- ScRhCl6 in C2: r2SCAN+rVV10 mean Bader charge on scandium atoms 2.01 e, mean Bader charge on rhodium atoms 1.01 e, mean Bader charge on chlorine atoms -0.50 e
- monoclinic Ba-Au-Zn-Sn compound Ba2Au6ZnSn in C2/m: r²SCAN mean Bader charge on barium atoms 1.42 e, mean Bader charge on gold atoms -0.65 e, mean Bader charge on zinc atoms 0.49 e, mean Bader charge on tin atoms 0.54 e